Formula & Symmetry & Case & Theory & Result \\
\hline
Mg3ScPt12 & P4/mmm & neutral Mg-on-Pt antisite (site 3 of 5), 32-atom cell & HLE17 & electronic density of states near the Fermi level (within about 0.4 eV) 0.678 states/eV per atom \\
ordered PtS0.5Se0.75Te0.75 & P1 & neutral sulfur self-interstitial, supercell size: 24 atoms, reference: pure elements & r2SCAN+D3(BJ) & defect formation enthalpy ΔH_f 1.1 eV \\